Relaxed structures from a DFT study of interstitial Be at the Ga core of the 30° Shockley partial in GaAs (F-43m)

They can include metastable forms and reference structures, such as a clean host or a free molecule. Learned potentials proposed many of the starting structures, and made any amorphous part.

The defect in the dipole's cell (As288BeGa288, charge +2), relaxed in r2SCAN:
577
Lattice="21.4436 -19.6645 0.9696 20.3312 19.6645 -0.8532 0 0 16.0337" pbc="T T T"
As 12.493 9.403 -0.352
Ga 28.723 10.214 -0.274
As 17.192 6.132 -0.178
Ga 26.448 6.945 -0.194
As 19.485 9.395 -0.158
As 26.423 9.391 -0.202
Ga 14.826 10.214 -0.228
Ga 21.8 10.209 -0.152
As 14.85 12.68 -0.199
As 21.91 2.851 -0.062
Ga 17.257 3.682 -0.111
Ga 24.208 3.673 -0.085
As 24.148 6.123 -0.143
Ga 19.51 6.942 -0.145
As 21.803 12.663 -0.118
Ga 17.184 13.486 -0.125
Ga 24.112 13.478 -0.145
As 24.135 15.931 -0.071
As 17.245 15.945 -0.033
Ga 19.579 16.778 -0.012
As 12.968 -0.46 0.149
As 19.735 -0.415 0.076
Ga 15.213 0.411 0.06
Ga 22.038 0.401 0.061
As 17.565 -3.684 0.219
Ga 19.87 -2.865 0.188
Ga 12.988 -2.92 0.294
Ga 26.855 -2.877 0.26
As 29.298 -6.94 0.411
As 31.66 -3.592 0.415
Ga 10.73 -6.307 0.476
Ga 31.629 -6.089 0.506
As 10.757 -3.899 0.483
As 8.394 -7.016 0.604
Ga 6.099 -2.902 0.725
Ga 34.037 -2.878 0.858
As 6.137 -0.429 0.864
Ga 3.9 0.442 0.971
As 41.204 -0.421 1.115
Ga 38.915 0.419 1.193
As 4.22 2.884 1.21
As 34.403 -0.452 1.33
Ga 32.267 0.655 1.331
Ga 6.583 3.683 1.274
As 6.637 6.141 1.377
Ga 34.538 3.785 1.505
As 34.542 6.214 1.541
Ga 8.982 6.923 1.565
Ga 11.326 10.243 1.626
As 11.426 2.806 1.69
As 32.237 3.04 1.702
As 13.687 6.128 1.728
Ga 29.905 6.99 1.71
As 29.895 9.428 1.712
As 9.58 -0.624 1.769
Ga 13.741 3.671 1.804
As 27.617 6.139 1.801
Ga 16.014 6.944 1.811
As 15.998 9.402 1.789
As 22.957 9.392 1.848
Ga 18.323 10.211 1.843
Ga 25.264 10.206 1.811
As 25.26 12.655 1.841
As 18.43 2.857 1.917
As 25.376 2.855 1.923
Ga 20.738 3.673 1.928
Ga 27.66 3.691 1.854
As 20.675 6.125 1.868
Ga 22.983 6.941 1.859
As 18.339 12.668 1.879
Ga 20.659 13.486 1.898
As 30.179 -0.383 2.012
As 20.709 15.942 1.981
Ga 23.026 16.774 1.963
As 16.279 -0.417 2.12
As 23.23 -0.42 2.072
Ga 11.764 0.392 2.082
Ga 18.575 0.409 2.076
Ga 25.529 0.407 2.056
As 18.732 -16.784 2.219
Ga 21.05 -15.953 2.183
As 21.048 -3.683 2.2
Ga 16.41 -2.869 2.224
Ga 23.358 -2.871 2.207
As 21.11 -13.499 2.259
Ga 16.518 -12.651 2.317
Ga 23.433 -12.682 2.269
As 16.51 -10.208 2.341
As 23.454 -10.225 2.297
Ga 18.821 -9.397 2.298
Ga 25.78 -9.413 2.342
As 25.776 -6.953 2.316
As 18.795 -6.948 2.281
Ga 21.107 -6.135 2.267
As 14.118 -3.705 2.313
As 28.071 -3.669 2.298
Ga 30.401 -2.831 2.349
Ga 14.158 -6.158 2.359
Ga 28.102 -6.135 2.388
Ga 9.556 -3.012 2.414
As 30.448 -10.264 2.493
Ga 11.877 -9.437 2.475
As 11.863 -6.998 2.502
As 32.791 -6.941 2.549
Ga 7.232 -6.201 2.62
As 7.25 -3.758 2.675
Ga 35.132 -6.162 2.773
Ga 7.49 0.411 2.752
As 35.183 -3.699 2.876
Ga 37.537 -2.888 2.951
As 2.831 -0.426 2.98
Ga 0.552 0.423 3.042
As 37.754 -0.428 3.189
As 7.795 2.824 3.267
Ga 35.492 0.445 3.353
As 35.626 2.907 3.483
Ga 10.17 3.581 3.616
As 10.163 6.067 3.602
Ga 33.382 6.994 3.57
Ga 31.074 3.771 3.748
As 31.072 6.202 3.694
Ga 12.491 6.924 3.707
As 12.493 9.4 3.657
Ga 28.73 10.233 3.725
As 17.186 6.126 3.832
Ga 26.45 6.955 3.808
As 19.486 9.395 3.85
As 26.428 9.403 3.803
Ga 14.825 10.211 3.783
As 14.849 12.675 3.812
As 14.925 2.852 3.852
As 21.911 2.854 3.94
As 28.818 2.886 3.858
Ga 17.249 3.672 3.901
Ga 24.206 3.68 3.916
As 24.15 6.13 3.861
Ga 19.507 6.94 3.865
Ga 21.803 10.212 3.857
As 21.814 12.668 3.89
Ga 17.18 13.484 3.885
Ga 24.128 13.488 3.863
As 24.179 15.946 3.936
Ga 29.022 0.444 4.034
As 17.236 15.941 3.976
Ga 19.566 16.772 4
As 19.762 -0.419 4.072
As 26.723 -0.41 4.071
Ga 15.058 0.408 4.094
Ga 22.051 0.404 4.052
As 22.187 -16.782 4.18
Ga 24.518 -15.953 4.191
Ga 17.601 -15.942 4.244
As 17.578 -3.691 4.225
As 24.546 -3.683 4.23
Ga 19.879 -2.87 4.194
As 12.733 -0.437 4.204
As 17.648 -13.49 4.307
As 24.586 -13.498 4.276
Ga 19.962 -12.672 4.272
Ga 26.918 -12.689 4.34
As 19.973 -10.219 4.299
Ga 22.291 -9.405 4.298
As 15.329 -6.964 4.347
As 22.275 -6.95 4.279
Ga 17.633 -6.142 4.287
Ga 24.596 -6.14 4.305
Ga 12.941 -2.885 4.306
Ga 26.864 -2.862 4.267
As 13.05 -10.24 4.444
As 26.95 -10.227 4.36
Ga 15.352 -9.41 4.358
As 29.294 -6.941 4.419
As 31.647 -3.6 4.424
Ga 29.283 -9.417 4.469
Ga 10.671 -6.14 4.493
Ga 31.62 -6.086 4.515
As 10.638 -3.662 4.506
As 8.383 -6.989 4.609
Ga 6.169 -2.905 4.729
As 6.41 -0.441 4.825
Ga 33.995 -2.802 4.855
Ga 4.084 0.415 4.947
As 41.162 -0.429 5.136
As 34.107 -0.343 5.213
Ga 38.888 0.42 5.207
As 4.248 2.871 5.21
Ga 6.598 3.673 5.268
As 6.647 6.135 5.373
Ga 34.484 3.764 5.505
Be 32.206 0.685 5.63
As 34.527 6.197 5.554
Ga 8.987 6.923 5.566
Ga 11.327 10.245 5.633
As 11.385 2.782 5.721
As 32.231 2.873 5.677
As 13.676 6.11 5.741
Ga 29.898 7.01 5.697
As 29.89 9.443 5.711
Ga 13.722 3.646 5.822
Ga 27.641 3.705 5.849
As 27.611 6.152 5.804
Ga 16.006 6.934 5.821
As 15.995 9.394 5.798
Ga 25.264 10.201 5.819
As 18.435 2.856 5.922
As 25.362 2.858 5.924
Ga 20.742 3.673 5.933
As 20.677 6.124 5.875
Ga 22.985 6.939 5.865
As 22.957 9.389 5.856
Ga 18.322 10.207 5.851
As 25.256 12.648 5.855
As 18.34 12.665 5.884
Ga 20.661 13.485 5.903
As 30.294 -0.329 6.034
Ga 18.592 0.408 6.05
Ga 25.49 0.406 6.03
As 20.714 15.942 5.982
Ga 23.032 16.78 5.959
As 16.302 -0.422 6.068
As 23.202 -0.423 6.071
As 18.728 -16.783 6.228
Ga 21.045 -15.949 6.195
As 21.043 -3.687 6.212
Ga 16.412 -2.873 6.217
Ga 23.352 -2.873 6.21
As 21.108 -13.496 6.268
Ga 16.505 -12.664 6.326
Ga 23.429 -12.674 6.279
As 23.454 -10.219 6.306
Ga 18.815 -9.403 6.309
As 18.79 -6.952 6.295
As 25.779 -6.947 6.325
Ga 21.102 -6.139 6.277
As 14.12 -3.71 6.291
As 28.081 -3.658 6.304
Ga 30.399 -2.782 6.342
Ga 11.627 0.381 6.279
As 16.504 -10.217 6.354
Ga 11.876 -9.438 6.445
Ga 25.781 -9.408 6.352
As 11.866 -7.001 6.442
Ga 14.163 -6.16 6.352
Ga 28.106 -6.125 6.396
As 30.45 -10.264 6.498
As 32.789 -6.941 6.553
Ga 7.228 -6.216 6.642
Ga 9.524 -3.011 6.632
As 7.226 -3.777 6.722
Ga 35.124 -6.144 6.768
As 35.167 -3.675 6.853
As 2.862 -0.418 6.926
Ga 37.523 -2.881 6.951
Ga 0.573 0.421 7.005
Ga 7.351 0.432 6.952
As 37.669 -0.417 7.17
Ga 35.375 0.447 7.222
As 9.517 -0.618 7.262
As 7.759 2.85 7.295
As 35.607 2.896 7.47
Ga 10.149 3.599 7.638
Ga 31.05 3.784 7.62
As 10.155 6.079 7.613
Ga 33.369 7.013 7.569
As 31.06 6.215 7.675
Ga 12.488 6.928 7.715
As 12.493 9.403 7.663
Ga 28.724 10.216 7.736
As 28.799 2.895 7.845
As 17.194 6.131 7.84
Ga 26.446 6.951 7.816
As 26.422 9.395 7.814
Ga 14.824 10.219 7.787
As 14.847 12.687 7.809
Ga 28.916 0.445 7.892
As 14.948 2.85 7.859
Ga 17.259 3.68 7.906
Ga 24.202 3.675 7.923
As 24.147 6.125 7.871
Ga 19.512 6.941 7.872
As 19.487 9.394 7.858
Ga 21.802 10.207 7.865
As 21.805 12.661 7.899
Ga 17.182 13.488 7.887
Ga 24.114 13.476 7.872
As 24.138 15.929 7.946
As 26.652 -0.419 8.041
As 21.905 2.851 7.951
As 17.242 15.948 7.97
Ga 19.576 16.78 8
As 19.731 -0.416 8.087
Ga 15.215 0.411 8.078
Ga 22.032 0.401 8.063
As 22.194 -16.784 8.18
Ga 17.588 -15.951 8.245
Ga 24.525 -15.956 8.19
As 17.564 -3.685 8.235
As 24.535 -3.69 8.235
Ga 19.868 -2.866 8.202
As 12.97 -0.459 8.167
As 17.641 -13.498 8.314
As 24.588 -13.501 8.276
Ga 19.955 -12.678 8.28
Ga 26.924 -12.7 8.342
As 19.97 -10.225 8.307
Ga 22.287 -9.41 8.307
As 22.271 -6.956 8.287
Ga 17.623 -6.137 8.296
Ga 24.59 -6.146 8.311
Ga 12.989 -2.92 8.312
Ga 26.848 -2.867 8.259
As 26.951 -10.235 8.366
Ga 15.341 -9.404 8.365
As 15.315 -6.956 8.358
As 29.292 -6.946 8.427
As 31.639 -3.605 8.42
As 13.029 -10.209 8.453
Ga 29.283 -9.423 8.476
Ga 10.73 -6.307 8.493
Ga 31.62 -6.093 8.521
As 10.758 -3.899 8.5
As 8.394 -7.015 8.619
Ga 6.101 -2.903 8.742
Ga 33.992 -2.851 8.862
As 6.141 -0.43 8.881
Ga 3.906 0.442 8.987
As 41.179 -0.418 9.118
As 34.216 -0.394 9.245
Ga 38.878 0.418 9.172
As 4.222 2.883 9.227
Ga 6.585 3.683 9.291
As 6.637 6.14 9.393
Ga 34.505 3.766 9.496
As 34.53 6.2 9.549
As 32.179 3.057 9.634
Ga 8.982 6.922 9.582
Ga 11.327 10.24 9.642
As 11.427 2.806 9.707
As 13.688 6.127 9.745
Ga 29.901 6.995 9.7
As 29.893 9.432 9.723
As 9.582 -0.624 9.789
Ga 13.743 3.671 9.822
As 27.612 6.15 9.814
Ga 16.015 6.944 9.827
As 15.998 9.402 9.802
Ga 25.266 10.205 9.829
As 30.003 -0.435 9.922
Ga 32.142 0.664 9.924
As 18.432 2.856 9.935
As 25.366 2.858 9.934
Ga 20.741 3.672 9.945
Ga 27.645 3.705 9.85
As 20.676 6.124 9.885
Ga 22.985 6.939 9.876
As 22.958 9.39 9.866
Ga 18.324 10.211 9.858
As 18.339 12.668 9.89
As 25.261 12.654 9.859
Ga 20.659 13.486 9.912
Ga 25.496 0.408 10.037
As 20.709 15.943 9.992
Ga 23.027 16.774 9.977
As 16.282 -0.417 10.137
As 23.209 -0.423 10.078
Ga 11.767 0.393 10.1
Ga 18.58 0.408 10.093
As 18.723 -16.788 10.227
Ga 21.044 -15.957 10.197
As 21.043 -3.687 10.216
Ga 16.412 -2.869 10.241
Ga 23.352 -2.874 10.218
As 21.105 -13.503 10.273
Ga 16.506 -12.659 10.329
Ga 23.428 -12.686 10.285
As 23.449 -10.23 10.314
Ga 18.815 -9.402 10.313
As 18.791 -6.952 10.298
As 25.765 -6.962 10.332
Ga 21.103 -6.139 10.282
As 14.119 -3.705 10.331
As 28.042 -3.688 10.308
Ga 30.362 -2.856 10.34
As 16.504 -10.215 10.356
Ga 25.775 -9.421 10.358
Ga 14.158 -6.157 10.376
Ga 28.09 -6.15 10.403
Ga 9.557 -3.012 10.431
As 30.448 -10.265 10.509
Ga 11.877 -9.437 10.491
As 11.863 -6.998 10.52
As 32.792 -6.944 10.56
Ga 7.233 -6.203 10.636
As 7.251 -3.759 10.692
Ga 35.13 -6.156 10.779
Ga 7.491 0.41 10.771
As 35.18 -3.686 10.864
Ga 37.541 -2.897 10.957
As 2.827 -0.426 10.989
Ga 0.546 0.422 11.042
As 37.744 -0.436 11.182
Ga 35.473 0.41 11.263
As 7.796 2.823 11.284
As 35.604 2.879 11.473
Ga 10.17 3.581 11.633
As 10.163 6.067 11.619
Ga 33.387 6.99 11.578
Ga 31.036 3.828 11.667
As 31.061 6.244 11.709
Ga 12.491 6.923 11.724
As 12.494 9.399 11.673
Ga 28.731 10.231 11.74
As 17.187 6.127 11.849
Ga 26.451 6.954 11.827
As 26.429 9.402 11.823
Ga 14.826 10.211 11.795
As 14.85 12.676 11.819
Ga 28.885 0.438 11.915
As 14.927 2.852 11.87
As 28.804 2.889 11.857
Ga 17.251 3.672 11.919
Ga 24.21 3.678 11.935
As 24.152 6.128 11.88
Ga 19.508 6.94 11.882
As 19.486 9.395 11.866
Ga 21.803 10.212 11.874
As 21.813 12.668 11.906
Ga 17.183 13.479 11.898
Ga 24.127 13.488 11.88
As 21.914 2.853 11.961
As 17.241 15.936 11.983
As 24.177 15.947 11.952
Ga 19.57 16.772 12.01
As 19.766 -0.419 12.092
As 26.632 -0.427 12.079
Ga 15.061 0.408 12.112
Ga 22.056 0.404 12.073
As 22.185 -16.783 12.192
Ga 17.589 -15.953 12.248
Ga 24.517 -15.954 12.206
As 17.579 -3.691 12.243
As 24.53 -3.694 12.247
Ga 19.879 -2.87 12.212
As 12.736 -0.437 12.222
As 17.638 -13.499 12.319
As 24.585 -13.5 12.292
Ga 19.955 -12.68 12.286
As 19.967 -10.225 12.315
Ga 22.285 -9.411 12.314
As 22.267 -6.957 12.296
Ga 17.633 -6.142 12.304
Ga 24.587 -6.15 12.321
Ga 12.942 -2.885 12.323
Ga 26.846 -2.877 12.279
Ga 26.918 -12.691 12.356
As 26.949 -10.229 12.376
Ga 15.353 -9.411 12.374
As 15.329 -6.965 12.364
As 29.292 -6.944 12.435
As 31.639 -3.603 12.426
Ga 32.258 0.7 12.369
As 13.051 -10.243 12.461
Ga 29.283 -9.421 12.486
Ga 10.671 -6.14 12.511
Ga 31.623 -6.098 12.526
As 10.638 -3.663 12.524
As 8.384 -6.991 12.627
Ga 6.168 -2.906 12.745
As 6.406 -0.441 12.84
Ga 34.003 -2.875 12.875
Ga 4.078 0.415 12.96
As 41.165 -0.427 13.137
Ga 38.896 0.428 13.198
As 4.247 2.871 13.225
Ga 6.597 3.672 13.285
As 34.279 -0.416 13.35
As 6.646 6.134 13.39
Ga 34.537 3.753 13.516
As 34.53 6.189 13.569
Ga 8.987 6.922 13.583
Ga 11.328 10.243 13.65
As 11.385 2.782 13.738
As 32.217 2.982 13.679
Ga 29.888 7.018 13.721
As 29.89 9.447 13.732
Ga 13.722 3.646 13.839
As 13.676 6.11 13.758
As 27.612 6.142 13.826
Ga 16.006 6.935 13.837
As 15.994 9.395 13.813
Ga 25.264 10.201 13.838
As 30.13 -0.395 13.946
As 18.437 2.857 13.941
As 25.37 2.858 13.949
Ga 27.656 3.692 13.876
As 20.678 6.124 13.893
Ga 22.986 6.938 13.884
As 22.957 9.389 13.874
Ga 18.321 10.207 13.868
As 25.255 12.648 13.873
As 18.339 12.666 13.902
Ga 20.66 13.487 13.919
Ga 20.744 3.673 13.953
As 20.712 15.944 13.997
Ga 23.03 16.781 13.974
As 16.306 -0.422 14.087
As 23.202 -0.424 14.102
Ga 18.596 0.408 14.07
Ga 25.486 0.409 14.073
As 18.721 -16.779 14.236
Ga 21.042 -15.949 14.206
As 21.042 -3.688 14.231
Ga 16.413 -2.873 14.235
Ga 23.352 -2.876 14.233
As 21.106 -13.497 14.282
Ga 16.509 -12.666 14.342
Ga 23.428 -12.676 14.294
As 23.452 -10.221 14.322
Ga 18.815 -9.405 14.326
As 18.789 -6.953 14.312
As 25.774 -6.952 14.342
Ga 21.101 -6.141 14.295
As 14.121 -3.71 14.309
As 28.064 -3.669 14.322
Ga 11.626 0.381 14.295
As 16.504 -10.219 14.371
Ga 25.779 -9.413 14.369
Ga 14.164 -6.16 14.369
Ga 28.102 -6.138 14.413
Ga 30.397 -2.848 14.367
As 30.45 -10.264 14.515
Ga 11.878 -9.44 14.462
As 11.867 -7.002 14.459
As 32.792 -6.941 14.57
Ga 9.523 -3.011 14.648
Ga 7.227 -6.218 14.66
As 7.225 -3.778 14.739
Ga 35.135 -6.166 14.788
As 35.191 -3.699 14.876
As 2.858 -0.416 14.94
Ga 32.18 0.68 14.92
Ga 37.548 -2.897 14.969
Ga 0.568 0.424 15.019
Ga 7.347 0.431 14.968
As 37.774 -0.437 15.193
As 9.514 -0.618 15.277
As 7.757 2.85 15.312
Ga 35.53 0.438 15.378
As 35.622 2.898 15.505
As 10.154 6.079 15.63
Ga 33.385 7.014 15.593
Ga 10.148 3.599 15.655
As 31.066 6.239 15.7
Ga 12.488 6.928 15.732
Ga 31.049 3.821 15.768
As 14.947 2.85 15.876
As 28.818 2.869 15.877
Ga 28.94 0.411 16.021
As 26.665 -0.428 16.082
As 22.19 -16.782 16.194
Ga 24.524 -15.956 16.205
Ga 17.605 -15.945 16.268
As 17.647 -13.494 16.332
As 24.589 -13.5 16.292
Ga 19.962 -12.676 16.297
As 19.973 -10.223 16.325
Ga 22.29 -9.409 16.324
As 22.273 -6.955 16.305
Ga 17.624 -6.136 16.314
Ga 24.592 -6.146 16.33
As 24.538 -3.691 16.256
Ga 26.924 -12.699 16.359
As 26.953 -10.232 16.383
Ga 15.345 -9.402 16.383
As 15.317 -6.954 16.375
As 13.033 -10.209 16.469
Ga 29.286 -9.42 16.494
